Computed values

When a K_i[0] center in KInW2O8 [P-3m1, #164] (36-atom simulation cell) is calculated with r²SCAN, the net spin moment of the cell is 1 μB and the largest spin moment on one atom is 0.060 μB.
We ran r2SCANh on a Nb_Hg center in stannite Cu2HgSiTe4 [I-42m, #121] (substituted fraction x = 1/5) (remark: doubtful: a missing or small moment may come from starting with too little spin, or none) and found that its net spin moment of the cell is 1 μB and its largest spin moment on one atom is 1.335 μB.
We ran BEEF-vdW on a Mn_Cu center in CuSbTe [Pnma, #62] (substituted fraction x = 1/8) (remark: doubtful: the moment doesn't fit the electron count, so bands are partly filled on this k-mesh) and found that its net spin moment of the cell is 4.41 μB and its largest spin moment on one atom is 4.000 μB.
When a Mg_Li center (next to 6 Cl) in ordered LiCl0.75Br0.25 [Pm-3m, #221] (substituted fraction x = 1/32) is calculated with r²SCAN, the net spin moment of the cell is 1 μB, the largest spin moment on one atom is 0.218 μB and the median energy of the optical transitions is 10.26 eV.
We ran r²SCAN on a vanadium substitutional on Zn (site 2 of 2) in 4H-ZnS [P6_3mc, #186] (substituted fraction x = 1/16) and found that its net spin moment of the cell is 3 μB and its largest spin moment on one atom is 2.390 μB.
We ran MS1 on Ga substituting for Si in Zn2SiO5 [Imm2] (1 in 4) and found that its net spin moment of the cell is 1 μB and its largest spin moment on one atom is 0.199 μB.
We ran GGA-PBEsol on a Sb_Se center (site 1 of 5) in ordered Mg0.4Cd0.6Se [Cm, #8] (substituted fraction x = 1/15) (remark: doubtful) and found that its net spin moment of the cell is 0.181 μB and its largest spin moment on one atom is 0.044 μB.
We ran GGA-PBEsol on Sc substituting for Ta in MgTa2O6 [P42/mnm] (1 in 8) (remark: doubtful: the moment doesn't fit the electron count, so bands are partly filled on this k-mesh) and found that its net spin moment of the cell is 0.540 μB and its largest spin moment on one atom is 0.077 μB.
We ran r²SCAN on a Li_Fe[0] center in elpasolite-type K2LiFeF6 (40-atom simulation cell) and found that its net spin moment of the cell is 13 μB and its largest spin moment on one atom is 3.657 μB.
When a V_Cd[0] center in Mg3Cd2ZnTe6 [P-4m2, #115] (48-atom simulation cell) is calculated with r2SCAN+rVV10 (remark: doubtful), the net spin moment of the cell is 0.244 μB and the largest spin moment on one atom is 0.091 μB.
We ran HSE on a Sr_La[0] center in SrLaPSe [R3m, #160] (28-atom simulation cell) (remark: doubtful) and found that its net spin moment of the cell is 0.500 μB and its largest spin moment on one atom is 0.044 μB.
When a Mn_Al center (site 1 of 2) in SrAl4O7 [C2/c, #15] (substituted fraction x = 1/8) is calculated with r2SCAN+rVV10, the net spin moment of the cell is 4 μB and the largest spin moment on one atom is 3.314 μB.
When an Ir_Rh center in C15 YbRh2 (substituted fraction x = 1/16) is calculated with SCAN+rVV10 (remark: doubtful; 4f moments left out), the net spin moment of the cell is 2.283 μB.
When Sb substituting for Cd in rock-salt CdS [Fm-3m] (25% Sb) is calculated with LDA (VWN) (remark: doubtful), the net spin moment of the cell is 0.000 μB and the largest spin moment on one atom is 0.000 μB.
When a Ni_Au center in Cs5AuAs2 [R-3m, #166] (substituted fraction x = 1/4) is calculated with r2SCAN+rVV10, the net spin moment of the cell is 1 μB and the largest spin moment on one atom is 0.752 μB.
When a Be_Si center (site 2 of 2) in SiO2 [P2_12_12_1, #19] (6.25% Be doping) is calculated with r²SCAN, the net spin moment of the cell is 2 μB and the largest spin moment on one atom is 0.392 μB.